First-principles data

According to r2SCAN with half a core hole, an O atom (of a hydroxyl; neighbours Zn at 2.08 Å (which has 5 O), Zn at 2.15 Å (5 O), In at 2.32 Å (6 O); H at 0.966 Å; 0.97 Å from the defect) at interstitial H (charge +1; as a hydroxyl; nearest metals Zn at 2.5 Å, Zn at 2.5 Å, Zn at 2.5 Å, In at 2.6 Å and Zn at 3.1 Å) in amorphous indium gallium zinc oxide with an atomic ratio of In:Ga:Zn = 1:3:6 (1 eV broadening, energies calibrated against the measured ZnO peak) (remark: not checked against measurements; a learned potential made the glass) has a peak cross-section of the O K-edge absorption (1st of 3 peaks) of 1.30 Mb, a peak cross-section of the O K-edge absorption (2nd of 3 peaks) of 0.75 Mb and a peak cross-section of the O K-edge absorption (3rd of 3 peaks) of 0.95 Mb.
According to rev-vdW-DF2, the band of the antisymmetric deformation of CH3 bonded to C (mixed with the scissor of CH2 bonded to C and N; 6 modes per cell) at the reacting site after the step O-H* + Hf(NEtMe)4 → O-Hf(NEtMe)3* + HNEtMe on Ge(100)-2×1 saturated with one OH and one H per dimer (OH groups aligned on one side of the row) (A_cell = 1.3 nm²) (remark: not checked against measurements; the product may have lower forms) has an infrared intensity (per cell, field normal to the surface) of 6.3 km/mol.